Within ωB97M-V//ωB97X-D3(BJ), gaseous SiF2(OSiMe3)⁺ (rearranged, cation of: difluoro(trimethylsiloxo)silicon) is found to have a ground state multiplicity M of 1.
Within ωB97M-V//ωB97X-D3(BJ), gaseous Al(iPr)Cl⁻ (anion of: chloro(isopropyl)aluminium) is found to have a ground state multiplicity M of 1.
Within ωB97M-V//ωB97X-D3(BJ), gaseous La(iPr-fmd) (name: (N,N'-diisopropylformamidinato)lanthanum) (remark: a ground state's spin is unsure) is found to have a ground state multiplicity M of 1.
Within ωB97M-V//ωB97X-D3(BJ), gaseous SiH2Cl is found to have a multiplicity of the most stable spin state of 2.
gaseous As(OMe)⁺ (cation of: methoxoarsenic) was studied in ωB97M-V//ωB97X-D3(BJ), where its ground state multiplicity M equals 2.
Within ωB97M-V//ωB97X-D3(BJ), gaseous Co(CH3O)Cp is found to have a multiplicity of the most stable spin state of 4.
Within ωB97M-V//ωB97X-D3(BJ), gaseous MoBr⁺ (cation of: molybdenum monobromide) is found to have a ground state multiplicity M of 5.
Within ωB97M-V//ωB97X-D3(BJ), gaseous Mo(C6H6)(CO) (name: (benzene)(carbonyl)molybdenum) is found to have a ground state multiplicity M of 1.
Within ωB97M-V//ωB97X-D3(BJ), gaseous NiI⁺ (cation of: nickel monoiodide) (remark: a ground state's spin is unsure) is found to have a ground state multiplicity M of 3.
Within ωB97M-V//ωB97X-D3(BJ), gaseous IrF4 (name: iridium tetrafluoride) is found to have a ground state multiplicity M of 4.
Within ωB97M-V//ωB97X-D3(BJ), gaseous MoCl2(NH2)⁺ (cation of: amidodichloromolybdenum) is found to have a ground state multiplicity M of 3.
Within ωB97M-V//ωB97X-D3(BJ), gaseous Ir(CO)(PMe3)⁻ (anion of: carbonyl(trimethylphosphine)iridium) is found to have a ground state multiplicity M of 1.
gaseous WCl2 (name: tungsten dichloride) was studied in ωB97M-V//ωB97X-D3(BJ) (remark: a ground state's spin is unsure), where its ground state multiplicity M equals 5.
gaseous Mo(NtBu)(OH)2⁻ (anion of: (tert-butylimido)dihydroxomolybdenum) was studied in ωB97M-V//ωB97X-D3(BJ), where its ground state multiplicity M equals 2.
Within ωB97M-V//ωB97X-D3(BJ), gaseous FeCpCl⁻ (anion of: chloro(cyclopentadienyl)iron) is found to have a ground state multiplicity M of 4.
Within ωB97M-V//ωB97X-D3(BJ), gaseous HfO (name: hafnium monoxide) is found to have a ground state multiplicity M of 1.
gaseous NiCl2(AsH3) (name: (arsine)dichloronickel) was studied in ωB97M-V//ωB97X-D3(BJ), where its ground state multiplicity M equals 3.
gaseous P(SiH3)⁺ (rearranged, cation of: (silyl)phosphorus) was studied in ωB97M-V//ωB97X-D3(BJ), where its ground state multiplicity M equals 2.
Within ωB97M-V//ωB97X-D3(BJ), gaseous Mo(CO)(NO) (name: carbonyl(nitrosyl)molybdenum) (remark: a ground state's spin is unsure) is found to have a ground state multiplicity M of 2.
Within ωB97M-V//ωB97X-D3(BJ), gaseous MoBr2(CO)⁺ (cation of: dibromo(carbonyl)molybdenum) is found to have a ground state multiplicity M of 4.
gaseous BiI2 was studied in ωB97M-V//PBE0-D3(BJ), where its electronic ground-state spin multiplicity equals 2.
Within ωB97M-V//ωB97X-D3(BJ), gaseous CoCl2(OH)⁻ (anion of: dichloro(hydroxo)cobalt) is found to have a ground state multiplicity M of 4.
Within ωB97M-V//ωB97X-D3(BJ), gaseous Mo(C2H5)F4 is found to have a multiplicity of the most stable spin state of 2.
Within ωB97M-V//ωB97X-D3(BJ), gaseous Ni(OH)(acac)⁻ (anion of: (acetylacetonato)(hydroxo)nickel) is found to have a ground state multiplicity M of 2.
Within ωB97M-V//ωB97X-D3(BJ), gaseous ZrEt (name: ethylzirconium) (remark: a ground state's spin is unsure) is found to have a ground state multiplicity M of 2.
Within ωB97M-V//ωB97X-D3(BJ), gaseous BeMe⁻ (anion of: methylberyllium) is found to have a ground state multiplicity M of 1.
Within ωB97M-V//ωB97X-D3(BJ), gaseous Rh(OAc)2⁻ (anion of: bis(acetato)rhodium) is found to have a ground state multiplicity M of 1.
gaseous FeCl2(CO)3⁻ (anion of: tricarbonyldichloroiron) was studied in ωB97M-V//ωB97X-D3(BJ), where its ground state multiplicity M equals 2.
gaseous As(NMe2)⁺ (cation of: (dimethylamido)arsenic) was studied in ωB97M-V//ωB97X-D3(BJ), where its ground state multiplicity M equals 2.
Within ωB97M-V//ωB97X-D3(BJ), gaseous RhF6⁺ (in loosely held pieces, cation of: rhodium hexafluoride) is found to have a ground state multiplicity M of 1.
Within ωB97M-V//ωB97X-D3(BJ), gaseous AlMe(SiMe3)⁻ (anion of: methyl(trimethylsilyl)aluminium) is found to have a ground state multiplicity M of 1.
gaseous Ru(NH2)(OH)F4 was studied in ωB97M-V//ωB97X-D3(BJ) (remark: spin-contaminated), where its multiplicity of the most stable spin state equals 3.